Simulation summary

the aqueous cleavage of the Si-O bond of Si(OH)2F-OSiH3 (a cluster model of SiO2) by H3PO4, 1 further explicit water, etchant at 1 mol/L, associative path
functional: r²SCAN-D4/SMD//B3LYP-D4
remark: this method missed its lab check; in ωB97M-V/SMD it lies below a neighboring minimum, so is no barrier from that side
Gibbs energy of the third transition state relative to the separated reactants (Si-O breaks, 25 °C): 49.4 kJ/mol

rutile GeO2, Ru_Ge center, μ_tot(q = 0) = 2 μB, μ_tot(q = -1) = 1 μB
functional: HISS
remark: this method missed its lab check
transition level above valence band (0/-1): 3.32 eV
transition level below conduction band (0/-1): 1.72 eV

gas-phase dissociative electron attachment e⁻ + TiCl4(thf) → TiCl3(thf)⁻ + Cl, thf: tetrahydrofuran
functional: r²SCAN-D4//ωB97X-D3(BJ)
remark: not checked against measurements
thermochemical threshold energy at 0 K: 2.41 eV

clean α-quartz SiO2(0001), its surface capped by siloxane (Si-O-Si) bridges, band of the antisymmetric C-H stretch of CH3 bonded to N (the higher in wavenumber of 2 such; one mode per cell) at the reacting site after the step SiMe3(NMe2) → SiMe3* + NMe2*, cell area 1.4 nm²
functional: DFT (PBEsol)
remark: the product may have lower forms
mean length of the stretching bonds: 1.100 Å

extra oxygen atom in an interstitial position near the SiO2/SiC(1-100) boundary (4H polytype), 0.0 Å from interface 2 inside 4H-SiC, 1 C + 1 Si bonds in charge state +1, 2 Si bonds in charge state -2
functional: HISS
remark: one site in one model; one charge is only metastable; the same calculation in HSE06 missed its lab check
transition level above valence band of 4H-SiC (+1/0): -0.04 eV

ZrN (Fm-3m), Bi diffusion by exchange with a vacancy, substitutional on the Zr site, paired with V_Zr
functional: DFT (r2SCAN)
remark: this method missed its lab check
activation energy of diffusion at a fixed vacancy concentration: 3.93 eV

zinc blende Zn0.67Mg0.33O doped with 16.7% Ca on the cation sites, 0 GPa, Zn24Mg16Ca8O48 quasirandom supercell, single configuration
functional: r²SCAN+rVV10
remark: not checked against measurements
lattice constant a: 4.641 Å

a-In–Ga–Zn–O with cation ratio In:Ga:Zn = 2:1:3, O atom (bonded to 1 In and 2 Zn; 3.00 Å from the defect) at an O vacancy (charge 0; the missing O was bonded to 2 In, 1 Ga and 1 Zn; nearest metals In at 1.7 Å, Zn at 1.9 Å, Ga at 2.1 Å, In at 2.7 Å and Zn at 3.7 Å)
functional: DFT (r2SCAN)
remark: not checked against measurements; a learned potential made the glass; with the core hole its sign may differ
initial-state O 1s binding-energy shift (relative to its element's mean in the defect-free film): -0.18 eV
initial-state O 1s binding-energy shift (relative to the same atom without the defect): 0.15 eV

clean (110) surface of GaSb, neutral In atom on Ga's site, 1.58 nm² surface cell
functional: r²SCAN+rVV10
mean length of the In atom's bonds to the host (in the top atomic layer): 2.78 Å
mean length of the In atom's bonds to the host (in the second atomic layer): 2.82 Å
mean length of the In atom's bonds to the host (in the third atomic layer): 2.78 Å
mean length of the In atom's bonds to the host (in the fourth atomic layer): 2.78 Å
mean length of the In atom's bonds to the host (in the sixth atomic layer): 2.78 Å

HfN (Fm-3m), unsupported 1.12-nm-thick nanosheet with (110) faces, made, 7-layer slab
functional: RPBE on rescaled r²SCAN geometries
largest atomic magnetic moment: 0.31 μB
lowest atomic magnetic moment (negative if opposed to the largest): -0.01 μB
net sum of the atomic magnetic moments (per 14-atom cell): 0.63 μB

4H-SiC, Ir_i center, 4H polytype, charge +1, atom: Ir with 3 C at 1.83 to 2.16 Å and 4 Si at 2.18 to 2.46 Å, part of the defect
functional: PBEsol ΔSCF on r²SCAN geometries
remark: such values missed their lab check, which had only other elements; the frozen core may make Ir's shifts too large
core-level Ir 4f binding-energy shift (relative to Ir on Si's site at charge +1): -0.82 eV

β-Ga2O3, Si_Ga–Ti_Ga center, charge +1, spin 1/2, on the Ga site with 4 O at a mean 1.84 Å and the Ga site with 6 O at a mean 2.00 Å, about Cs symmetry, nucleus: O with 2 Ga at 1.82 to 1.93 Å and 1 Ti at 2.00 Å, 2.0 Å from the atom with the most spin, mean of 2 alike
functional: DD-PBE0 on HSE06 geometries
isotropic ¹⁷O hyperfine coupling a: 5.05 MHz
axial ¹⁷O hyperfine coupling b (A∥ = a + 2b): -2.28 MHz
quadrupole coupling eQVzz/h of ¹⁷O: -3.96 MHz
net spin on the atom (in its Voronoi cell): 0.019 electrons

amorphous In2O3, In atom (bonded to 5 O and 1 H; to 6 O without the defect; 2.08 Å from the defect) at interstitial H (charge -1; as H on metal; nearest metals In at 1.9 Å, In at 2.1 Å, In at 2.9 Å, In at 3.3 Å and In at 3.4 Å)
functional: HSE06 on r²SCAN geometries
remark: such values missed their lab check, which had only other elements; a learned potential made the glass; usually not the lowest form at this charge
quadrupole coupling C_Q of ¹¹⁵In: -295 MHz

subsurface interstitial O under the ferromagnetic Ni(111) surface, the most weakly bound atom of an adsorbed layer of 4.2 O atoms/nm² (2 per cell), with the others left on the surface, most stable site up to 2.15 Å deep
functional: r²SCAN+rVV10 on rescaled rev-vdW-DF2 geometries
remark: the same calculation in rev-vdW-DF2 missed its lab check on pure metals
energy relative to O on the surface: 2.63 eV

Ti2N (P42/mnm), Br trapped at a vacancy of N, Br next to 6 Ti
functional: DFT (r2SCAN)
remark: not checked against measurements
binding energy of interstitial Br to the vacancy (positive if they attract, without zero-point energy): 1.85 eV
binding energy of interstitial Br to the vacancy (positive if they attract, with zero-point energy): 1.85 eV

gaseous TaHCl4, name: tetrachlorohydridotantalum
functional: binary-encounter-Bethe (BEB) theory on G0W0 levels//ωB97X-D3(BJ)
remark: not checked against measurements
total electron-impact ionization cross section at 12 eV: 0.151 Å²
total electron-impact ionization cross section at 15 eV: 2.27 Å²
total electron-impact ionization cross section at 20 eV: 7.04 Å²
total electron-impact ionization cross section at 30 eV: 13.0 Å²
total electron-impact ionization cross section at 50 eV: 17.5 Å²
total electron-impact ionization cross section at 70 eV: 18.2 Å²

diamond(111) with one H on each top C atom, etch step (*C)3CH + HF(g) → (*C)2CHF + *CH (HF breaking the C-C back bond), 0.88 nm² surface cell
functional: HSE06-D3(BJ)//r²SCAN+rVV10
remark: r2SCAN+rVV10 missed its lab check on barriers
activation barrier (from the adsorbed state): 5.69 eV
transition-state energy (relative to the separated reactants): 5.59 eV
reverse barrier: 0.52 eV

oxidation of Si(OH)F2–GeH3 (SiGe model cluster) at the Si–Ge bond by CH3COOOH(aq), explicit solvation by 3 extra waters, 1 molar etchant, oxidation in more than one elementary step
functional: ωB97M-V/SMD//B3LYP-D4
remark: this method missed its lab check
electronic energy of the reactant complex relative to the separated reactants: -34.6 kJ/mol
electronic energy of the first transition state relative to the separated reactants (Si-O forms and H transfer): -12.3 kJ/mol
electronic energy of the intermediate relative to the separated reactants (adduct): -33.6 kJ/mol
electronic energy of the second transition state relative to the separated reactants (Ge-O forms, Si-Ge breaks and O-O breaks): -2.2 kJ/mol
electronic energy of the product complex relative to the separated reactants: -525.0 kJ/mol

gaseous VCl3(NMe2), name: trichloro(dimethylamido)vanadium
functional: G0W0@ωB97X-D3(BJ)//ωB97X-D3(BJ)
remark: not checked against measurements
binding energy of occupied level 19 (counted from the highest, with levels of like energy grouped): 21.1 eV
binding energy of occupied level 20 (counted from the highest, with levels of like energy grouped): 24.0 eV
binding energy of occupied level 21 (counted from the highest, with levels of like energy grouped): 24.4 eV
binding energy of occupied level 22 (counted from the highest, with levels of like energy grouped): 28.6 eV

ligand redistribution SiH3OCH3(g) + BH3(g) → SiH4(g) + BH2OCH3(g)
functional: transition-state theory with Eckart tunneling on CCSD(T)//ωB97X-D3(BJ)
remark: not checked against measurements; overstated, as the saddle lies below the reactants
log10 of the rate constant in cm³ molecule⁻¹ s⁻¹ (100 °C, high-pressure limit): -14.3
log10 of the rate constant in cm³ molecule⁻¹ s⁻¹ (200 °C, high-pressure limit): -14.2
log10 of the rate constant in cm³ molecule⁻¹ s⁻¹ (300 °C, high-pressure limit): -14.1
log10 of the rate constant in cm³ molecule⁻¹ s⁻¹ (400 °C, high-pressure limit): -14.0

Ni2Si (Pnma), Pt diffusion by exchange with a vacancy, Ni-substitutional, in a pair with V_Ni, axes chosen so that c > a > b
functional: DFT (r2SCAN)
remark: this method missed its lab check
activation energy of diffusion at a fixed vacancy concentration: 1.17 eV

amorphous porous organosilicate (SiCOH) with a 2:3 molar ratio of methyl groups to silicon (Si27C18O45H54 structural model), reaction Si-CH3 + CH3OH → Si-OCH3 + CH4 of one molecule with one Si-CH3 bond, cleavage product of one typical scissile bond (1.84 Å), from attack at Si bearing 3 O and 1 C, leaving-group C attached to 3 H and 1 Si at 111°, 111° and 111° to the original bond
functional: r²SCAN+rVV10
remark: the glass is a bond-switching model
distance from the attacked Si to the molecule's O: 1.62 Å

zircon-type HfSiO4, F_O–Ti_Hf center, charge -1, spin 1, about Cs symmetry, nucleus: O with 1 Si at 1.60 Å, 1 Hf at 2.17 Å and 1 Ti at 2.19 Å, 2.19 Å from the atom with the most spin, mean of 2 alike
functional: hybrid DFT (HSE06)
isotropic ¹⁷O hyperfine coupling a: 3.13 MHz
axial ¹⁷O hyperfine coupling b (A∥ = a + 2b): 0.44 MHz
quadrupole coupling eQVzz/h of ¹⁷O: -2.74 MHz
field-gradient asymmetry η: 0.86
net spin on the atom (in its Voronoi cell): 0.026 electrons
net s spin on the atom (in its PAW sphere): -0.001 electrons

clean InP(110), surface In atom (bonded to 3 P, and to F of the adsorbate; 0.3 Å below the adsorbate-free surface's top heavy atom) beside the adsorbed product of the step WF6 → WF5* + F*, surface concentration Γ = 0.68 nm⁻²
functional: HSE06 ΔSCF on r²SCAN+rVV10 geometries
remark: its lab check passed, but had no case like this; its calibration, in a metal, may not carry over; the product may have lower forms
core-level In 3d5/2 binding energy (from the vacuum level of the adsorbate-free surface, calibrated to one measured line): 449.16 eV

a-InGaZnO4 terminated by OH at an areal density of 6.9 nm⁻², band of the Ga-O stretch of OH bonded to Ga and In (one mode per cell) at the reacting site after the step O-MoO2Cl* + H2O → O-MoO2(OH)* + HCl (earlier: MoO2Cl2 binds at O-H and loses Cl as HCl), cell area 1.2 nm²
functional: rev-vdW-DF2
remark: one small patch, and a learned potential made the glass; the product may have lower forms
mean length of the stretching bonds: 1.901 Å

near-interface trivalent germanium (two Ge back bonds, one O back bond), Al2O3 on Ge(001), 0.3 Å into the Ge from interface 2, the lower (001) face of Ge against Al2O3, total charge 0, reaction: Ge-H → H in one of that atom's back bonds
functional: DFT (r2SCAN)
remark: one path at one site in one model; not checked against measurements
forward barrier: 0.96 eV

bare C54-TiSi2(001), surface Ti atom (bonded to 8 Si, and to N of the adsorbate; 0.2 Å above the adsorbate-free surface's top heavy atom; one of 2 alike) beside intact adsorbed ZrCp(NMe2)3, coverage 0.64 per nm²
functional: PBEsol ΔSCF on r²SCAN+rVV10 geometries
remark: its lab check passed, but had no case like this; the thin slab distorts; the surface is metastable, as it has a lower form; its calibration, in a metal, may not carry over; at best metastable, as a reacted form is lower
core-level Ti 2p3/2 binding energy (from the Fermi level, calibrated to one measured line): 454.08 eV

Zr diffusion in bulk fcc Al
functional: DFT (PBEsol)
remark: the same calculation in r2SCAN missed its lab check
energy of the substitutional Zr above the most stable state of Zr there: 0.00 eV
energy of the pair of substitutional Zr and a vacancy on Al sites above the most stable state of Zr there: 0.65 eV

HfO2 (amorphous, 6.7 surface OH per nm²), Si atom (bonded to 3 Cl and Si, and to 2 O of the surface) of intact adsorbed Si2Cl6, surface concentration Γ = 0.84 nm⁻²
functional: HSE06 ΔSCF on r²SCAN+rVV10 geometries
remark: its lab check passed, but had no case like this; one small patch, and a learned potential made the glass; at best metastable, as a reacted form is lower
core-level Si 2p3/2 binding energy (from the vacuum level of the adsorbate-free surface, calibrated to one measured line): 107.12 eV

gaseous ZnC7H14O2 in the saturated vapor over solid Zn4(C5H9O2)4(Et)4 (C5H9O2 has SMILES [O-]CC1CCCO1), molecular crystal, space group I41/a, Z = 2 in the primitive cell
functional: rev-vdW-DF2
remark: this method missed its lab check on differences between like compounds; melting and decomposition are ignored; this method overstates metal-organics' vapor pressures, on average over tenfold; this functional's sublimation energies depend on the pseudopotentials
mole fraction (at the temperature where the vapor pressure is 1 Torr): 1

zinc at the (21-31) twin interface in hexagonal close-packed ruthenium, replacing Ru, 1.07 solute atoms per nm²
functional: r²SCAN + Landauer transport
remark: this method missed its lab check on pure metals' clean boundaries; may not be converged
specific resistance added to the clean boundary's: 0.049 fΩ m²
specific resistance: 0.816 fΩ m²
mean electron reflection probability: 55.3 %
Landauer conductance per area: 0.6779 ×10¹⁵ S/m²

amorphous In-Ga-Zn oxide (In:Ga:Zn = 4:1:1), O atom (bonded to 2 In and 1 Ga; 3.09 Å from the defect) at an O vacancy with one H 4.2 Å away (charge -1; as H on metal; the missing O was bonded to 1 In and 2 Ga; the metals nearest to the vacant site are Zn at 1.7 Å, In at 1.8 Å, In at 2.3 Å, In at 2.4 Å and Ga at 3.5 Å)
functional: LAK on r²SCAN geometries
remark: such values missed their lab check; a learned potential made the glass; metals trap two of the electrons, and in HSE06 such forms are almost never as stable as charge +1
quadrupole coupling C_Q of ¹⁷O: 3.53 MHz